Simulation summary

crystal, space group, system, functional, remark, result
monoclinic CaIn2SnTe4, "P2/m, no. 10", "Pb replacing In (site 2 of 2), substitution level 1/8", optB86b-vdW, -, average DOS within approximately ±0.4 eV of the Fermi level 0.418 states/eV per atom
TiIrGe, P-6m2, "(11-20) surface, 6.4 Å film", r²SCAN, -, nearest-neighbor distance averaged over all atoms 2.521 Å; z_max − z_min of the slab's atomic positions 4.903 Å; shortest nearest-neighbor distance 2.415 Å
tetragonal Sr2Zn3SnGe4, "P-4m2, no. 115", "neutral antisite Ge on the Zn sublattice (5-fold site), 30-atom supercell, referenced to the pure elements", r2SCAN+rVV10+SOC, doubtful, E_f 1.01 eV
MgScPdNi, F-43m, "neutral Pd-on-Sc antisite, 32-atom cell", AM05, -, average DOS within approximately ±0.4 eV of the Fermi level 0.578 states/eV per atom
MgIr2O6, P42/mnm, -, r2SCAN+D3(BJ), -, average DOS within approximately ±0.4 eV of the Fermi level 0.476 states/eV per atom
Ba2Ag3ZnAl4, P-4m2, "neutral Ba interstitial, 30-atom cell", r2SCAN+SOC, -, average DOS within approximately ±0.4 eV of the Fermi level 0.473 states/eV per atom
orthorhombic Y8C2BiSb3, "Amm2, no. 38", -, r²SCAN, -, volume 26.0 Å³ per atom
monoclinic Ta2Nb4As3P3, "Cm, no. 8", "neutral Nb-site vacancy (site 4 of 4), 36-atom supercell, referenced to the pure elements", GGA-PBEsol, -, E_f 4.22 eV
wurtzite-derived Zn3MoN4, -, "S replacing N (site 2 of 3), substitution level 1/16", LDA+U, -, M_tot per cell 0.999 μB; largest single-site spin moment (m_max) 0.557 μB
cubic TiCr2, "Fd-3m, no. 227", "Sb replacing Cr, substitution level 1/16", BLYP, doubtful: it includes the strain energy of another functional's geometry, substitution energy 1.01 eV
WTi2C2Si, P63/mmc, "Sb substituting for Si, 1 in 8", PET-OMat-S (machine-learned potential), -, substitution energy 0.71 eV
tetragonal ordered Mg0.25Cd0.25Zn0.5O(100) surface, "I-4m2, no. 119", film thickness 6.6 Å, HSE, -, nearest-neighbor distance averaged over all atoms 2.093 Å; z_max − z_min of the slab's atomic positions 4.713 Å; shortest nearest-neighbor distance 2.017 Å